DFT results

We ran rev-vdW-DF2 on Ta(CH3OH)(CH3O)2(NH)* on the N-terminated ε-TaN(10-11) surface and found that its Ta-N bond length within the adsorbate is 2.05 Å.